compound; symmetry; system; functional; result; expt.
LaScO3; P63/mmc; -; GGA-PBEsol; "cell parameter a 3.738 Å; unit-cell edge length c 12.22 Å; crystallographic density D_x 5.209 g cm⁻³; ⟨d_NN⟩ 2.119 Å; min. internuclear distance 2.014 Å"; LaScO3 (perovskite, Pnma): density 5.786 g/cm³ (from unit-cell volume)
Cd₃ZnSeTe₃; R3m, no. 160; As-on-Te substitution (AsTe) (next to 1 Cd and 3 Zn), 1 in every 12 substituted; r²SCAN; "cell parameter a 4.435 Å; unit-cell edge length c 44.21 Å; mean dopant-site bond length (CN = 4) 2.489 Å; relative change in mean atomic volume -1.706 %"; -
tetragonal BiOCl; -; -; PBE+D3(BJ); "cell parameter a 3.907 Å; unit-cell edge length c 7.330 Å; crystallographic density D_x 7.729 g cm⁻³; ⟨d_NN⟩ 2.576 Å; mean nearest-neighbour (NN) distance of chlorine for a coordination number of 18 3.455 Å"; a = 3.9, c = 7.38 Å (bismoclite, X-ray diffraction), density 7.72 g/cm³ (tetragonal, 298 K)
Ge₃Si₃N₈; R3̄m, no. 166; -; GGA-PBE; "cell parameter a 5.704 Å; unit-cell edge length c 13.96 Å"; -